{"formula": "rutile-type TiO2–SiO2 superlattice with (101) interfaces", "case": "P21/c phase, 2/1 cation-layer periodicity, no external stress", "xc": "r2SCAN+rVV10", "remark": "not checked against measurements", "effective coordination number of Si": 5.8, "largest displacement of Si from its ideal site [Å]": 0.00, "largest displacement of O from its ideal site [Å]": 0.17}
{"formula": "beta-Si3N4", "case": "Sb at the Si position, q = -1, off-site relaxation to a geometry resembling Sb_i + neighboring vacancy", "xc": "DFT (r2SCAN)", "on-site force constant of Sb (softest direction) [eV/Å²]": 16.3, "on-site force constant of Sb (intermediate direction) [eV/Å²]": 19.7, "on-site force constant of Sb (stiffest direction) [eV/Å²]": 31.0}
{"formula": "elementary step Sc(CH3CH(CH2)CH3)Cl2* → ScCl2* + CH3CH(CH2)CH3* over Al–Sc-terminated Al3Sc(111)", "xc": "harmonic transition-state theory on RPBE//rev-vdW-DF2", "remark": "an earlier saddle may be higher", "log10 of the forward rate constant in s⁻¹ (200 °C)": 8.7, "log10 of the forward rate constant in s⁻¹ (300 °C)": 9.3, "log10 of the forward rate constant in s⁻¹ (400 °C)": 9.7, "log10 of the backward rate constant in s⁻¹ (300 °C, per site at unit coverages)": 11.0}
{"formula": "Sn-doped Ge (Fd-3m, 3.4×10²⁰ cm⁻³, 0.781 at.% substitutional Sn)", "case": "periodic arrangement of neutral dopant atoms, undoped bulk r2SCAN cell dimensions, without spin-orbit coupling, E_CBM evaluated at L", "xc": "TASK on r2SCAN geometries", "remark": "not checked against measurements", "number of free carriers per dopant in the host's bands": 0.00}
{"formula": "bimolecular gas-phase exchange VOCl3 + BH3 → VH(O)Cl2 + BH2Cl", "xc": "PBE0-D3(BJ)//ωB97X-D3(BJ)", "remark": "not checked against measurements", "reaction enthalpy at 298 K [kJ/mol]": 32.9}
{"formula": "L12 Al3Lu(111) under a thin melt-quenched SiO2 layer", "case": "layer with 40 atoms nm⁻², mean of 2 structures, cell cross-section 120 Å²", "xc": "PBEsol + Boltzmann transport", "remark": "the same calculation in r2SCAN missed its lab check on pure metals; a learned potential made the layer", "diffuseness 1 - p of electron scattering (share of drift momentum lost, 0 if specular)": 0.805, "added resistivity times thickness per surface of a thick film [μΩ cm nm]": 17.05}
{"formula": "Pd7P3", "sg": "R-3", "case": "relaxed using the r2SCAN functional", "xc": "HSE06 + Boltzmann transport with a constant mean free path", "remark": "not checked against measurements", "transverse orbital magnetoresistance Δρ/ρ (averaged over three axes, with field times mean free path at 100 T nm) [%]": 3.3, "transverse orbital magnetoresistance Δρ/ρ (averaged over three axes, with field times mean free path at 1000 T nm) [%]": 74, "longitudinal orbital magnetoresistance Δρ/ρ (averaged over three axes, with field times mean free path at 100 T nm) [%]": 2.0, "longitudinal orbital magnetoresistance Δρ/ρ (averaged over three axes, with field times mean free path at 1000 T nm) [%]": 33}
{"formula": "fcc Cu", "case": "C diffusing interstitially, path: the lowest for long-range travel", "xc": "DFT-PBEsol", "remark": "this method missed its lab check", "lowest principal value of the saddle's elastic dipole less the ground state's orientation average (positive if it expands the crystal) [eV]": -4.3, "middle principal value of the saddle's elastic dipole less the ground state's orientation average (positive if it expands the crystal) [eV]": -2.6, "highest principal value of the saddle's elastic dipole less the ground state's orientation average (positive if it expands the crystal) [eV]": 12.7}
{"formula": "hydroxylated MgO(111), with 13.1 bridging OH per nm²", "case": "reaction O-H* + MoO2Cl2 → O-MoO2Cl* + HCl (first ligand exchange), 0.91 nm² cell", "xc": "r2SCAN+rVV10", "remark": "this method missed its lab check on barriers", "activation barrier (from the adsorbed state) [eV]": 0.29, "transition-state energy (relative to the separated reactants) [eV]": -0.96, "reverse barrier (from an intermediate) [eV]": 0.73, "overall barrier (largest rise from any state to a later one, desorption included) [eV]": 0.54}
{"formula": "low-density amorphous InGaZnO4 (5.53 g/cm³)", "case": "hydroxyl's O at interstitial H (charge +1)", "xc": "LAK with a full core hole on r2SCAN geometries", "remark": "such values missed their lab check; a learned potential made the glass; some sites aren't minima in HSE06; some sites include a lasting rearrangement of the glass", "centroid of the O K-edge absorption (over 528 to 548 eV, with 1 eV broadening, calibrated to ZnO's measured peak, highest of 16 sites) [eV]": 539.78, "scatter (1σ) of the centroid of the O K-edge absorption (over 16 sites) [eV]": 0.22, "shift of the onset of the O K-edge absorption (relative to the same atom without the defect, mean over 16 sites) [eV]": 1.64, "shift of the onset of the O K-edge absorption (relative to the same atom without the defect, lowest of 16 sites) [eV]": 0.89, "shift of the onset of the O K-edge absorption (relative to the same atom without the defect, highest of 16 sites) [eV]": 2.39, "scatter (1σ) of the shift of the onset of the O K-edge absorption (over 16 sites) [eV]": 0.36}
{"formula": "clean AlN(10-10)", "case": "surface Al atom (bonded to 4 N; 0.8 Å below the surface's top heavy atom; one of 6 alike)", "xc": "PBEsol ΔSCF on r2SCAN+rVV10 geometries", "remark": "its lab check passed, but had no case like this", "core-level Al 2p3/2 binding-energy shift (relative to the substrate's own line) [eV]": -0.36}
{"formula": "bare W(100) slab", "case": "one impact of a neutral 15 eV He atom, perpendicular impact on a slab at 0 K, lateral offsets of 1.86 and 1.99 Å from two uppermost W atoms, depth positive below the highest host atom and negative above", "xc": "r2SCAN molecular dynamics", "remark": "one trajectory, not a mean", "gain in potential energy (at 0.5 fs) [eV]": 0.07, "gain in potential energy (at 2.9 fs) [eV]": 0.22, "gain in potential energy (at 5.4 fs) [eV]": 0.60, "gain in potential energy (at 7.8 fs) [eV]": 1.39, "gain in potential energy (at 10.4 fs) [eV]": 2.98, "gain in potential energy (at 13.3 fs) [eV]": 5.51}